Simulation summary

HSE06 run on β-gallium sesquioxide (C2/m), V_Ga-N_O associate (remark: N_O–v_Ga(-4) may not be converged; N_O–v_Ga can rearrange into a lower defect) finished: total magnetisation (charge state -4) = 0 Bohr magnetons
HSE06 run on ferroelectric orthorhombic hafnium(IV) oxide, V_Hf-Zr_Hf associate (remark: Zr_Hf–v_Hf(-4) may not be converged; Zr_Hf–v_Hf can rearrange into a lower defect) finished: total magnetisation (charge state -4) = 0 Bohr magnetons